Computed values

WGd3O6Cl3 (space group P63/m, no. 176)
functional: r2SCAN
local magnetic moment on Gd: 6.88 Bohr magnetons

InCoMn2C (space group P4/mmm, no. 123)
functional: r2SCAN
local magnetic moment on Mn: 3.04 Bohr magnetons
local magnetic moment on Co: 1.25 Bohr magnetons
local magnetic moment on In: -0.14 Bohr magnetons
local magnetic moment on C: -0.17 Bohr magnetons

SrNiUS4 (space group P21/m)
functional: r2SCAN
local magnetic moment on Ni: -0.59 Bohr magnetons
local magnetic moment on U: 1.83 Bohr magnetons

MoVLiF6 (space group P-31c, no. 163)
functional: r²SCAN+U
local magnetic moment on V: 2.27 Bohr magnetons
local magnetic moment on Mo: 1.81 Bohr magnetons
local magnetic moment on F: 0.03 Bohr magnetons

Ni4Co15V (space group P4/mmm, no. 123)
functional: r2SCAN
local magnetic moment on V: -1.32 Bohr magnetons

lithium rhodate(IV) (Li2RhO3) (space group Fddd, no. 70)
functional: r2SCAN
local magnetic moment on Rh: 0.54 Bohr magnetons

CrIn2F4 (space group I4/mmm, no. 139)
functional: r²SCAN+U
local magnetic moment on Cr: 3.01 Bohr magnetons

CuNiO2 (space group P63/mmc)
functional: r²SCAN+U
local magnetic moment on Cu: -0.17 Bohr magnetons
local magnetic moment on Ni: 1.30 Bohr magnetons
local magnetic moment on O: -0.09 Bohr magnetons

Hg3CuRb4F12 (space group I4/mmm, no. 139)
functional: r²SCAN+U
local magnetic moment on Cu: 0.79 Bohr magnetons

Gd4TiO4Te4 (space group C2/m)
functional: r2SCAN
local magnetic moment on Ti: -0.05 Bohr magnetons

CoFe3 (space group Cmcm, no. 63)
functional: r2SCAN
local magnetic moment on Co: 1.92 Bohr magnetons

C12H11Cl2MnN5O (space group Cc, no. 9)
functional: r²SCAN+rVV10
local magnetic moment on Mn: 4.07 Bohr magnetons

IrAuF6 (space group P-1, no. 2)
functional: r²SCAN+rVV10
local magnetic moment on Au: 0.50 Bohr magnetons
local magnetic moment on Ir: 0.59 Bohr magnetons

U3GaCs3S8 (space group R-3m, no. 166)
functional: r²SCAN+rVV10
local magnetic moment on Ga: -0.03 Bohr magnetons
local magnetic moment on U: 1.94 Bohr magnetons

AlIrTi (space group P63/mmc, no. 194)
functional: r2SCAN
local magnetic moment on Ti: 0.38 Bohr magnetons

N2H8RuCl6 (space group Fm-3m, no. 225)
functional: r²SCAN+rVV10
local magnetic moment on Ru: 1.35 Bohr magnetons
local magnetic moment on Cl: 0.05 Bohr magnetons

URh6Si4 (space group P-6m2)
functional: r2SCAN
local magnetic moment on U: 2.03 Bohr magnetons

PaH2Te (space group Pmmn, no. 59)
functional: r2SCAN
local magnetic moment on Pa: 0.70 Bohr magnetons
local magnetic moment on Te: -0.04 Bohr magnetons

SrScPuO6 (space group P-31c)
functional: r²SCAN+U
local magnetic moment on Pu: 1.24 Bohr magnetons
local magnetic moment on O: -0.08 Bohr magnetons

CrMgRbF6 (space group Imma, no. 74)
functional: r²SCAN+U
local magnetic moment on Cr: 2.40 Bohr magnetons

Al3Ir2CoZrHf2 (space group Amm2, no. 38)
functional: r2SCAN
local magnetic moment on Co: 0.91 Bohr magnetons

VBiKCl6 (space group P-31c, no. 163)
functional: r²SCAN+U+rVV10
local magnetic moment on V: 2.51 Bohr magnetons

AuCoLaGe2 (space group I-4m2, no. 119)
functional: r2SCAN
local magnetic moment on Co: 1.74 Bohr magnetons
local magnetic moment on Au: 0.05 Bohr magnetons

SnScSr (space group Pnma, no. 62)
functional: r2SCAN
local magnetic moment on Sr: 0.07 Bohr magnetons
local magnetic moment on Sc: 0.54 Bohr magnetons
local magnetic moment on Sn: -0.05 Bohr magnetons

NaCaUCl6 (space group P-31c)
functional: r²SCAN+U
local magnetic moment on U: 2.72 Bohr magnetons

UAg2Y2Se6 (space group P-1, no. 2)
functional: r²SCAN+rVV10
local magnetic moment on U: 2.01 Bohr magnetons

UYLiS4 (space group Imma, no. 74)
functional: r²SCAN+rVV10
local magnetic moment on U: 1.89 Bohr magnetons

VAg2SrS4 (space group I222, no. 23)
functional: r2SCAN
local magnetic moment on V: 1.06 Bohr magnetons
local magnetic moment on S: -0.04 Bohr magnetons

Co3FeP4O16 (space group Pm, no. 6)
functional: r²SCAN+U
local magnetic moment on Fe: 3.97 Bohr magnetons

FeCo3Ir4 (space group I4/mmm)
functional: r2SCAN
local magnetic moment on Fe: -3.10 Bohr magnetons
local magnetic moment on Ir: 0.18 Bohr magnetons

Ca5Pa3N8 (space group R-3m)
functional: r2SCAN
local magnetic moment on Pa: 0.09 Bohr magnetons

PtRhO4 (space group I41md)
functional: r2SCAN
local magnetic moment on Pt: 0.07 Bohr magnetons
local magnetic moment on Rh: 0.33 Bohr magnetons